Sr5Ta2Sb2O15 (space group P3m1, trigonal) was studied in HSE06, where its density equals 6.659 g/cm³, its mean distance to the nearest neighbour equals 2.050 Å, its lattice constant a equals 5.653 Å, its lattice constant c equals 11.57 Å, its mean distance from Ta to its 3 nearest neighbours equals 1.897 Å and its mean distance from Sb to its 3 nearest neighbours equals 1.917 Å. the HfZrN2O (100) surface (space group I4mm, tetragonal) (4.0 Å thick) was studied in HSE06, where its electron affinity equals 1.6 eV. Within HSE06, the Pb3S2Te (010) surface (space group C2/c, monoclinic) (13.0 Å thick) is found to have a calculated smallest direct gap of 1.486 eV. Within r2SCAN, a neutral Al-on-In antisite in Zn2In3AlO8 (space group R-3m) (28-atom cell, from the pure elements) is found to have a formation energy of -3.5 eV. Within PET-MAD-S 1.6 (machine-learned potential), the Pd8CuSi2 (001) surface (space group Immm, orthorhombic) (5.7 Å thick) is found to have a surface energy of 1.5 J/m². A neutral P vacancy (next to 4 Ga) in Ga3AlP4 (space group I212121) (32-atom cell) was studied in r2SCANh (remark: doubtful), where its calculated widest gap near the Fermi level equals 0.499 eV and its net spin moment of the cell equals 1 μB. Within PBEsol, the PbCl2-type EuCl2 (010) surface (4.4 Å thick) is found to have a surface energy of 0.1 J/m². Within PBEsol, a Cd substitutional on Ga (Cd_Ga) in Ti4NiGaN2 (space group P-6m2, hexagonal) (1 of 4 replaced) is found to have a substitution energy of 1.3 eV.